Computed values

[r²SCAN] Pb2Sn3HgS6 (No. 8): calculated lowest direct band-gap energy E_dir = 0.852 eV
[HSE] MgCu2SiSTe3 (Cm): calculated lowest direct band-gap energy E_dir = 1.777 eV, hole conductivity effective mass (directional harmonic mean) = 0.359 m0
[HISS] Ba2Sn3O8 (C2/m), -0.75% biaxial strain in the (001) plane: calculated lowest direct band-gap energy E_dir = 5.503 eV, strain energy per atom = 0.834 meV atom⁻¹, average in-plane normal stress (+ tensile, − compressive) = -1.133 GPa
[GGA-PBEsol] CsK4Cl5 (No. 71): calculated lowest direct band-gap energy E_dir = 4.862 eV
[sX-LDA] PbSb2S4 (No. 166): calculated lowest direct band-gap energy E_dir = 0.691 eV [experimental value: PbSb2S4 (zinkenite, F5_6 orthorhombic, Pnma): band gap = 1.13 eV (300 K, photoconductivity spectra)]
[GW (G0W0@HSE06)] KMgRhCl6 (No. 149): calculated lowest direct band-gap energy E_dir = 5.052 eV
[mTASK] 4H-SnS2, at 6 GPa: calculated lowest direct band-gap energy E_dir = 2.337 eV [experimental value: SnS2 (CdI2 type (C6), P-3m1) at ambient pressure: smallest direct gap = 2.88 eV (direct transition, optical absorption)]
[r²SCAN] Mg3ZnO4 (No. 25), at 16 GPa: calculated lowest direct band-gap energy E_dir = 3.989 eV